Computed values

DFT (PBEsol) run on AgAuIn4 in P4/mmm finished: bulk resistivity × MFP, c direction = 11.21 10⁻¹⁶ Ω m²
r2SCAN meta-GGA run on SnLaAg in P63/mmc, no. 194 finished: bulk resistivity × MFP, c direction = 122.9 10⁻¹⁶ Ω m²
r2SCAN meta-GGA run on NiMg in R-3m, no. 166 finished: bulk resistivity × MFP, c direction = 9.099 10⁻¹⁶ Ω m²
r2SCAN meta-GGA run on In3Ni2Zr in P6/mmm, no. 191 finished: bulk resistivity × MFP, c direction = 17.09 10⁻¹⁶ Ω m²
DFT (PBEsol) run on InTi3Si2 in P4/mmm, no. 123, fixed Ti3InAl2 cell finished: bulk resistivity × MFP, c direction = 31.99 10⁻¹⁶ Ω m²
r2SCAN meta-GGA run on NbTiGe in I4/mmm, no. 139 finished: bulk resistivity × MFP, c direction = 15.74 10⁻¹⁶ Ω m², relative energy vs. the P-62m polymorph = 46.46 meV per atom
r2SCAN meta-GGA run on Zn2AgZr3 in P4/mmm, no. 123 (remark: doubtful: it relaxed to a cell whose proportions differ from the given one's by over 8%) finished: bulk resistivity × MFP, c direction = 25.16 10⁻¹⁶ Ω m²
r2SCAN meta-GGA run on Mg4CuIr in P4/mmm, no. 123, fixed IrCuIn4 cell finished: bulk resistivity × MFP, c direction = 14.74 10⁻¹⁶ Ω m²
DFT (PBEsol) run on ordered Zn0.5Mg0.5 in R-3m, no. 166 finished: bulk resistivity × MFP, c direction = 8.984 10⁻¹⁶ Ω m²
DFT (PBEsol) run on Ni2TaB2 in I4/mmm, no. 139, fixed HfNi2B2 cell finished: bulk resistivity × MFP, c direction = 5.443 10⁻¹⁶ Ω m²
DFT (PBEsol) run on AgZn5 in P4/mmm, no. 123, fixed Au5Ag cell finished: bulk resistivity × MFP, c direction = 8.079 10⁻¹⁶ Ω m²
r2SCAN meta-GGA run on Al3Ni2Rh in P-3m1, no. 164 finished: bulk resistivity × MFP, c direction = 7.638 10⁻¹⁶ Ω m²
r2SCAN meta-GGA run on SrZn2AlGe in I4mm finished: bulk resistivity × MFP, c direction = 35.41 10⁻¹⁶ Ω m²
r2SCAN meta-GGA run on In3CuCo in P3m1, no. 156 finished: bulk resistivity × MFP, c direction = 26.12 10⁻¹⁶ Ω m²
r2SCAN meta-GGA run on CaGe2Zn2 in I4/mmm, no. 139, fixed CaCu2Zn2 cell finished: bulk resistivity × MFP, c direction = 25.99 10⁻¹⁶ Ω m²
r2SCAN meta-GGA run on Hf2ZrC2N in I4mm finished: bulk resistivity × MFP, c direction = 14.90 10⁻¹⁶ Ω m²
r2SCAN meta-GGA run on Pd2MgCaGe2 in P-3m1, no. 164 finished: bulk resistivity × MFP, c direction = 30.28 10⁻¹⁶ Ω m²
DFT (PBEsol) run on Zr2B in R3m finished: bulk resistivity × MFP, c direction = 38.07 10⁻¹⁶ Ω m²
DFT (PBEsol) run on face-centered cubic platinum, +2.25% (111) biaxial strain, out-of-plane dimension fixed finished: bulk resistivity × MFP, c direction = 3.338 10⁻¹⁶ Ω m², elastic strain energy = 27.36 meV per atom, mean in-plane stress σ_∥ (positive = tensile) = 12.07 GPa
r2SCAN meta-GGA run on Zn2PtSrSi in I4mm, no. 107 finished: bulk resistivity × MFP, c direction = 13.17 10⁻¹⁶ Ω m²
r2SCAN meta-GGA run on AlSrSi in I41md, no. 109, fixed SrGaSi cell (remark: doubtful) finished: bulk resistivity × MFP, c direction = 21.87 10⁻¹⁶ Ω m²
r2SCAN meta-GGA run on Al2Zn2Ca in I4/mmm, no. 139 finished: bulk resistivity × MFP, c direction = 12.62 10⁻¹⁶ Ω m²
DFT (PBEsol) run on Ag2ZnPt in P-6m2, no. 187, fixed PtAuAg2 cell finished: bulk resistivity × MFP, c direction = 16.22 10⁻¹⁶ Ω m²
r2SCAN meta-GGA run on Ga2Au2YMg in P-3m1, no. 164 finished: bulk resistivity × MFP, c direction = 15.06 10⁻¹⁶ Ω m²